| Formula | Case | Method | Remark | Result |
|---|---|---|---|---|
| single copper atom substituted into the iridium lattice 4.4 Å beneath the (111) face | - | BEEF-vdW on rescaled rev-vdW-DF2 geometries | the same calculation in rev-vdW-DF2 missed its lab check on pure metals | substitution energy (Cu taken from solid Cu, Ir returned to solid Ir) 0.63 eV |
| Mg_Co defect 0.2 Å beneath the Al/Co-terminated (110) surface of CoAl | magnesium relaxes away from the ideal site | RPBE on rescaled rev-vdW-DF2 geometries | the same calculation in rev-vdW-DF2 missed its lab check on pure metals | substitution energy (Mg taken from solid Mg, Co returned to ferromagnetic solid Co) 0.01 eV; segregation energy (from the like site 4.1 Å deep, negative if this site is favored) -2.29 eV |
| Si-terminated ZrSi₂(021) surface with one Si atom at 5.3 Å depth replaced by C | axes c < a < b | r2SCAN+rVV10 on rescaled rev-vdW-DF2 geometries | the same calculation in rev-vdW-DF2 missed its lab check on pure metals | substitution energy (C taken from gaseous CH4 minus 2 H2, Si returned to solid Si) 4.53 eV |
| single chlorine atom substituted into the ruthenium lattice 2.3 Å beneath the (101̄1) face | - | r2SCAN+rVV10 on rescaled rev-vdW-DF2 geometries | the same calculation in rev-vdW-DF2 missed its lab check on pure metals | substitution energy (Cl taken from gaseous HCl minus ½ H2, Ru returned to solid Ru) 4.78 eV; segregation energy (from the like site 4.4 Å deep, negative if this site is favored) 0.19 eV |
| one substitutional phosphorus atom on the titanium sublattice 0.6 Å beneath the Si/Ti-terminated (131) facet of TiSi₂ in the C54 structure | shortest axis a, longest axis c, phosphorus relaxes out of the lattice site | RPBE on rescaled rev-vdW-DF2 geometries | the same calculation in rev-vdW-DF2 missed its lab check on pure metals; run without spin, though it may be magnetic; metastable, as the impurity lies lower away from the site | substitution energy (P taken from gaseous PH3 minus 3/2 H2, Ti returned to solid Ti) 2.25 eV; segregation energy (from the like site 4.6 Å deep, negative if this site is favored) -1.48 eV |
| fluorine incorporated at one lattice site of the silicon plane that terminates the (112) surface of tetragonal MoSi₂ | fluorine relaxes away from the ideal site | rev-vdW-DF2 | this method missed its lab check on pure metals | substitution energy (F taken from gaseous HF minus ½ H2, Si returned to solid Si) -0.12 eV; segregation energy (from the like site 4.4 Å deep, negative if this site is favored) -3.47 eV |
| one Ru atom filling a single Co vacancy 3.0 Å beneath the Co/Si-terminated (100) facet of CoSi | - | r2SCAN+rVV10 on rescaled rev-vdW-DF2 geometries | the same calculation in rev-vdW-DF2 missed its lab check on pure metals; the slab may have a lower magnetic state; the clean slab may be magnetic | substitution energy (Ru taken from solid Ru, Co returned to ferromagnetic solid Co) 0.06 eV |
| Rh on Ta's site in amorphous Ta50Si20N30 | mean over sites | r2SCAN | not checked against measurements; a learned potential made the glass | substitution energy (against bulk Rh and bulk Ta) 0.63 eV |
| single silver atom substituted into the rhodium lattice 5.2 Å beneath the (110) face | - | RPBE on rescaled rev-vdW-DF2 geometries | the same calculation in rev-vdW-DF2 missed its lab check on pure metals | substitution energy (Ag taken from solid Ag, Rh returned to solid Rh) 1.11 eV |
| Al substituting for one Mo atom at a depth of 2.4 Å in Si-terminated Mo₃Si(110) | - | rev-vdW-DF2 | this method missed its lab check on pure metals | substitution energy (Al taken from solid Al, Mo returned to solid Mo) 0.67 eV; segregation energy (from the like site 4.1 Å deep, negative if this site is favored) -0.07 eV |
| Cu_Ni substitutional defect 4.4 Å beneath the Ni-terminated (100) surface of δ-Ni₂Si | b < a < c setting | BEEF-vdW on rescaled rev-vdW-DF2 geometries | the same calculation in rev-vdW-DF2 missed its lab check on pure metals; the clean slab may be magnetic | substitution energy (Cu taken from solid Cu, Ni returned to ferromagnetic solid Ni) 0.74 eV |
| Si-terminated PtSi(011) surface with one Si atom at 5.1 Å depth replaced by O | lattice constants ordered b < a < c, oxygen displaced from the site upon relaxation | r2SCAN+rVV10 on rescaled rev-vdW-DF2 geometries | the same calculation in rev-vdW-DF2 missed its lab check on pure metals | substitution energy (O taken from gaseous H2O minus H2, Si returned to solid Si) 2.94 eV |
| single phosphorus atom substituted into the tungsten lattice 4.6 Å beneath the (100) face | - | BEEF-vdW on rescaled rev-vdW-DF2 geometries | the same calculation in rev-vdW-DF2 missed its lab check on pure metals | substitution energy (P taken from gaseous PH3 minus 3/2 H2, W returned to solid W) 1.69 eV |
| Cl in place of one Si atom 3.8 Å below the Co/Si-terminated CoSi2(110) surface | - | RPBE on rescaled rev-vdW-DF2 geometries | the same calculation in rev-vdW-DF2 missed its lab check on pure metals | substitution energy (Cl taken from gaseous HCl minus ½ H2, Si returned to solid Si) 3.65 eV |
| Ga_Al point defect in the uppermost plane of the Al-terminated (110) facet of γ-TiAl | orientation given in four-atom-cell notation | RPBE on rescaled rev-vdW-DF2 geometries | the same calculation in rev-vdW-DF2 missed its lab check on pure metals | substitution energy (Ga taken from gaseous GaH3 minus 3/2 H2, Al returned to solid Al) -1.44 eV; segregation energy (from the like site 5.5 Å deep, negative if this site is favored) -0.19 eV |
| single hafnium atom substituted into the palladium lattice 4.5 Å beneath the (111) face | - | RPBE on rescaled rev-vdW-DF2 geometries | the same calculation in rev-vdW-DF2 missed its lab check on pure metals | substitution energy (Hf taken from solid Hf, Pd returned to solid Pd) -4.07 eV |
| substitutional Mg on the Rh site 0.5 Å below the Si-terminated (011) surface of MnP-type RhSi | lattice constants ordered b < a < c, magnesium displaced from the site upon relaxation | rev-vdW-DF2 | this method missed its lab check on pure metals | substitution energy (Mg taken from solid Mg, Rh returned to solid Rh) 1.03 eV; segregation energy (from the like site 3.3 Å deep, negative if this site is favored) -0.63 eV |
| single Ti-for-Ru substitution in the terminating Al/Ru plane of RuAl(110) | - | RPBE on rescaled rev-vdW-DF2 geometries | the same calculation in rev-vdW-DF2 missed its lab check on pure metals | substitution energy (Ti taken from solid Ti, Ru returned to solid Ru) -0.60 eV; segregation energy (from the like site 4.2 Å deep, negative if this site is favored) -0.55 eV |
| F in place of one Al atom 4.7 Å below the Al-terminated θ-CuAl2(001) surface | F relaxes off the site | BEEF-vdW on rescaled rev-vdW-DF2 geometries | the same calculation in rev-vdW-DF2 missed its lab check on pure metals | substitution energy (F taken from gaseous HF minus ½ H2, Al returned to solid Al) 0.32 eV |
| single boron atom substituted into the copper lattice 1.8 Å beneath the (100) face | - | RPBE on rescaled rev-vdW-DF2 geometries | the same calculation in rev-vdW-DF2 missed its lab check on pure metals | substitution energy (B taken from gaseous BH3 minus 3/2 H2, Cu returned to solid Cu) 0.75 eV; segregation energy (from the like site 5.4 Å deep, negative if this site is favored) -0.31 eV |
| single boron atom substituted into the niobium lattice 4.6 Å beneath the (110) face | - | BEEF-vdW on rescaled rev-vdW-DF2 geometries | the same calculation in rev-vdW-DF2 missed its lab check on pure metals | substitution energy (B taken from gaseous BH3 minus 3/2 H2, Nb returned to solid Nb) 0.45 eV |
| substitutional Nb on the Ta site in amorphous Ta₂N | averaged over the different sites | r2SCAN | not checked against measurements; a learned potential made the glass | substitution energy (against bulk Nb and bulk Ta) -0.09 eV |
| Mg in place of one Ta atom 2.2 Å below the Ta(110) surface | - | r2SCAN+rVV10 on rescaled rev-vdW-DF2 geometries | the same calculation in rev-vdW-DF2 missed its lab check on pure metals; run without spin, though it may be magnetic | substitution energy (Mg taken from solid Mg, Ta returned to solid Ta) 1.38 eV; segregation energy (from the like site 4.6 Å deep, negative if this site is favored) 0.29 eV |
| one Ta atom filling a single Al vacancy 2.5 Å beneath the Al/Sc-terminated (111) facet of Al₃Sc | - | RPBE on rescaled rev-vdW-DF2 geometries | the same calculation in rev-vdW-DF2 missed its lab check on pure metals | substitution energy (Ta taken from solid Ta, Al returned to solid Al) 1.18 eV; segregation energy (from the like site 4.9 Å deep, negative if this site is favored) -0.12 eV |